Calculated properties

PBEsol+DMFT at 600 K gives tetragonal Mg$_{2}$O$_{4}$Ru (P4$_{1}$22, #91) a proportion of states on the magnetic ions at that gap's poorer edge of 0.00 %. PBEsol+DMFT at 600 K predicts that triclinic As$_{2}$F$_{12}$Pd (P-1, #2) has a proportion of states on the magnetic ions at that gap's poorer edge of 87 %. PBEsol+DMFT at 600 K predicts that Sr2CoSi2O7 (C2/c) has a proportion of states on the magnetic ions at that gap's poorer edge of 69 %. PBEsol+DMFT at 600 K gives Zn3MnS4 (I-42m) (double counting: following, bands: pbesol, kelvin: 600) a proportion of states on the magnetic ions at that gap's poorer edge of 0.00 %. PBEsol+DMFT at 600 K gives Ruddlesden-Popper Fe$_{2}$O$_{6}$Sr$_{3}$ a proportion of states on the magnetic ions at that gap's poorer edge of 57 %. PBEsol+DMFT at 600 K predicts that orthorhombic Mn$_{11}$O$_{16}$Zn (C222, #21) has a proportion of states on the magnetic ions at that gap's poorer edge of 61 %. r2SCAN+DMFT at 600 K predicts that monoclinic lithium nickel oxide (C2/m, #12) has a proportion of states on the magnetic ions at that gap's poorer edge of 54 %. PBEsol+DMFT at 600 K predicts that tetragonal spinel manganese(II,III) oxide has a proportion of states on the magnetic ions at that gap's poorer edge of 63 %. PBEsol+DMFT at 600 K gives monoclinic CoFe$_{3}$O$_{16}$P$_{4}$ (Pm, #6) a proportion of states on the magnetic ions at that gap's poorer edge of 27 %.